Calculated properties

reaction chd* → cyclo[CH2CHCHCHCHCH]* + H* on Ru(0001) precovered with 9.8 O per nm², 1.02 nm² cell, chd: 1,3-cyclohexadiene; optB88-vdW//rev-vdW-DF2 (remark: not checked against measurements; the layer rearranges into a higher form than its reference, and a lower one may exist; an adsorbed state may be short-lived); reaction energy E_rxn, non-interacting separate adsorbates -0.19 eV
amorphous Ta2O5 with 4.7 OH/nm², reaction [C5H7O2]* + Ru(EtCp)2 → EtCp* + [C5H7O2]Ru(EtCp)* (Ru(EtCp)2 = bis(ethylcyclopentadienyl)ruthenium) at a full inhibitor layer of acetylacetone (enol) (bound by Hacac + OH* → C5H7O2* + H2O; 3.1 per nm²), less one molecule per cell,, 1.27 nm² surface unit cell; rev-vdW-DF2//r²SCAN+rVV10 (remark: not checked against measurements; one patch of a glass that a learned potential made; the slab has a lower form); final-state energy with products adsorbed, relative to reactants at infinite separation 2.00 eV
loss of one F atom from adsorbed SiF3CH3 to the Mo(110) surface, leaving SiF2CH3* and F*; optB88-vdW//rev-vdW-DF2 (remark: not checked against measurements); reaction energy E_rxn, non-interacting separate adsorbates -0.65 eV
amorphous Si3N4 with 4.3 NH2 and 4.3 NH per 100 Å² of surface, reaction N-H* + Ru(EtCp)(dmpd) → N-Ru(dmpd)* + EtCpH (Ru(EtCp)(dmpd) = (2,4-dimethylpentadienyl)(ethylcyclopentadienyl)ruthenium) at a full inhibitor layer of acetic acid (bound by AcOH + NH2* → C2H3O2* + NH3; 4.3 per nm²), less one molecule per cell,, 1.16 nm² surface unit cell; ωB97M-V//r²SCAN+rVV10 (remark: not checked against measurements; its edge-sharing tetrahedra may be unusually reactive; one patch of a glass that a learned potential made; the slab has a lower form); reaction energy including product desorption, relative to the separated reactants 1.86 eV
Mo(NH)Cl2* → Mo(NH)Cl* + Cl* on the Mo/N-terminated β-Mo2N(001) surface; rev-vdW-DF2 (remark: this method puts whole depositions too far uphill); reaction energy E_rxn, non-interacting separate adsorbates -0.38 eV
the reaction TaBr* + H* → Ta* + HBr* on N-terminated ε-TaN(10-11); RPBE//rev-vdW-DF2 (remark: this method puts whole depositions too far uphill); reaction energy E_rxn, non-interacting separate adsorbates 3.34 eV
CHNH2* → CHNH* + H* on the Mo/Si-terminated (110) surface of tetragonal MoSi2; rev-vdW-DF2 (remark: not checked against measurements); reaction energy E_rxn, non-interacting separate adsorbates -0.65 eV
bare W(110) surface, reaction HfCl4 → HfCl3* + Cl* at a full inhibitor layer of trichloro(propyl)silane (bound by Si(nPr)Cl3 → SiC3H7* + 3 Cl*; 1.3 per nm²), 1.48 nm² surface unit cell; r²SCAN+rVV10 (remark: not checked against measurements; the inhibitors move aside, over an unknown barrier); final-state energy with products adsorbed, relative to reactants at infinite separation -2.32 eV
silanol-terminated SiO2(101) in the α-cristobalite structure, αOH = 4.9 OH/nm² (single silanols only), reaction Y-O-H* + Hf(NMe2)4 → Y-O-Hf(NMe2)3* + HNMe2 (next cycle's ligand exchange; following O-H* + YCp3 → O-Y(C5H5)2* + CpH and then O-Y(C5H5)2* + H2O → O-Y(C5H5)(OH)* + CpH and then O-Y(C5H5)(OH)* + H2O → O-Y(OH)2* + CpH; the grafted Y is bonded to three O and one OH of the surface), surface cell area 1.63 nm²; ωB97M-V//r²SCAN+rVV10 (remark: not checked against measurements; a surface group had already gained or lost an atom, unlike in the equation; other bonds change too; the reference surface relaxed to a lower form; the starting fragment isn't quite the equation's); E_rxn (separated products vs. separated reactants) -3.02 eV
clean TiN(100), reaction MoOCl4 → MoOCl3* + Cl* at a full inhibitor layer of pyridine (bound by pyridine → C5H4N* + ½ H2; 4.5 per nm²), less one molecule per cell,, 1.78 nm² surface unit cell; r²SCAN+rVV10 (remark: not checked against measurements); final-state energy with products adsorbed, relative to reactants at infinite separation -2.74 eV
reaction Rh(MeCp)* + O* → Rh* + cyclo[C(CH3)(O)CHCHCHCH]* on Rh(211); RPBE//rev-vdW-DF2 (remark: this method puts whole depositions too far uphill); reaction energy E_rxn, non-interacting separate adsorbates 1.22 eV
H–P bond cleavage in adsorbed PH, leaving H* and P*, on NiAl(110) with mixed Al/Ni termination; RPBE//rev-vdW-DF2 (remark: not checked against measurements); reaction energy E_rxn, non-interacting separate adsorbates -0.14 eV